| Compound | Space group | System | Method | Result |
|---|---|---|---|---|
| FeGaMn₄ | #71 | - | r²SCAN+rVV10 | theoretical density 7.30 g/cm^3; energy above the lowest-energy combination of other phases 40 meV per atom; cohesive energy 3.72 eV/atom; N(EF) 0.54 per eV per atom |
| SrCu2GeSe4 | Ama2 | - | DD-r²SCANH with spin-orbit coupling | calculated VBM–CBM gap 1.68 eV |
| NiO₂Pt | #166 | Va_O⁰ center | r²SCAN+U | total magnetic moment change ΔM upon vacancy formation 0.17 Bohr magnetons |
| InSeY₂(010) surface | #63 | - | r²SCAN+rVV10 | work function Φ 3.00 eV |